Simulation summary

transition-state theory on HSE06-D3(BJ)//r2SCAN+rVV10 predicts that the etch step (*N)3SiF + HCl(g) → (*N)2SiClF + *NH (HCl breaking the Si-N back bond) on a-Si3N4 with 4.3 NH2/nm² and 4.3 NH/nm² (central Si with r(Si–F) = 1.61 Å and r(Si–N) = 1.74, 1.74, 1.75 Å before reaction, scissile bond 1.74 Å, A_cell = 1.16 nm²) (remark: r2SCAN+rVV10 missed its lab check on barriers; a higher saddle may lie on the way; a proton is already shared or passed in the adsorbed state; its edge-sharing tetrahedra may be unusually reactive; one patch of a glass that a learned potential made; one site of one small amorphous model; the saddle covers only a later part of the step; the surface is metastable, as it has a lower form) has a common logarithm of the rate coefficient in s⁻¹ for crossing the barrier from the adsorbed state at 25 °C of -27.3, a common logarithm of the rate coefficient in s⁻¹ for crossing the barrier from the adsorbed state at 250 °C of -10.1 and a common logarithm of the rate coefficient in s⁻¹ for crossing the barrier from the adsorbed state at 600 °C of -1.0.